formula  case  functional  remark  result
gaseous TiCl2(NH2)2  name: diamidodichlorotitanium  CCSD(T)//ωB97X-D3(BJ)  not checked against measurements  vertical ionization energy 9.93 eV; adiabatic ionization energy 9.18 eV; vertical electron affinity 0.78 eV; adiabatic electron affinity 1.48 eV
4H-silicon carbide  Nb on the Si site, Wyckoff 2a site, 4-fold coordinated by C, mean neighbour distance 1.88 Å  HSE  -  emission width at 300 K (hole capture at charge 0) 0.44 eV
ionizing collision of an electron with a free VOBr molecule producing VBr + O⁺ + 2e  -  r2SCAN-D4//ωB97X-D3(BJ)  not checked against measurements  thermochemical threshold energy at 0 K 20.15 eV
gaseous RuCpMe(CO)  name: carbonyl(cyclopentadienyl)(methyl)ruthenium  B2GP-PLYP-D3(BJ)//ωB97X-D3(BJ)  not checked against measurements  vertical ionization energy 7.72 eV; adiabatic ionization energy 7.29 eV; vertical electron affinity 0.92 eV; adiabatic electron affinity 1.39 eV; anion vertical detachment energy 1.79 eV
gaseous W(CO)5(CNMe)⁺  doublet, cation of: pentacarbonyl(methyl isocyanide)tungsten  ωB97X-D3(BJ)  -  highest Hirshfeld spin population on one carbonyl ligand 0.11; Hirshfeld spin population on the methyl isocyanide ligand 0.07
germanium (Ge)  substitutional Nb, net magnetization 1 μB (q = 0), 2 μB (q = -1)  r2SCAN + one-dimensional multiphonon theory with HSE06 coupling  one charge would lose its carrier to a band; other routes probably dominate; such values missed their lab check badly, and real capture can be far faster  direct multiphonon capture cross-section at 300 K (hole capture at charge -1) 3.5e-20 cm²
sphalerite-structure AlN:Y (8.33 at.% of cations)  fully relaxed, single Al$_{44}$Y$_4$N$_{48}$ SQS  LDA  not checked against measurements  energy relative to the wurtzite phase 57.6 meV per formula unit
the reaction CHCCHC* → CCHCC* + H* on Ru(10-15)  -  optB88-vdW//rev-vdW-DF2  not checked against measurements  reaction energy (each species adsorbed separately) 0.00 eV
HCHO surface species on tetragonal MoSi$_2$(110) with Mo and Si in the outermost layer  -  r2SCAN+rVV10//rev-vdW-DF2  the same calculation in rev-vdW-DF2 missed its lab check on binding energies  harmonic free energy of adsorption at 10 Pa (200 °C) -0.85 eV; harmonic free energy of adsorption at 10 Pa (300 °C) -0.58 eV; harmonic free energy of adsorption at 10 Pa (400 °C) -0.31 eV
non-crystalline InGaZnO$_4$  O atom (bonded to 1 Ga and 2 Zn; 2.98 Å from the defect) at interstitial H (charge -1; as a hydroxyl; nearest metals Zn at 2.3 Å, Zn at 2.5 Å, Ga at 2.6 Å, Zn at 2.6 Å and Ga at 2.7 Å)  r²SCAN  not checked against measurements; a learned potential made the glass; metals trap two of the electrons, and in HSE06 such forms are almost never as stable as charge +1; without the cell's charged background, about 0.2 eV higher per unit of positive charge; with the core hole its sign may differ  initial-state O 1s binding-energy shift (relative to its element's mean in the defect-free film) -0.63 eV; initial-state O 1s binding-energy shift (relative to the same atom without the defect) -0.59 eV
SnFCl$_2$⁺ formation from gas-phase SnFCl$_3$ (e⁻ + SnFCl$_3$ → SnFCl$_2$⁺ + Cl + 2e⁻)  -  PBE0-D3(BJ)//ωB97X-D3(BJ)  not checked against measurements  thermochemical threshold energy at 0 K 12.56 eV
intermediate in the aqueous cleavage of the P-O bond of PO(OH)2-OSi(OH)3 (a cluster model of phosphosilicate glass) by HF2⁻  3 further explicit waters, etchant at 1 mol/L, associative path; at this point: adduct  ωB97M-V/SMD//B3LYP-D4  -  P-O Wiberg bond order (bond to the leaving group) 0.60; intrinsic atomic orbital charge on the central P 2.25 e; intrinsic atomic orbital charge on the leaving O -1.02 e; P-F Wiberg bond order (new bond) 0.43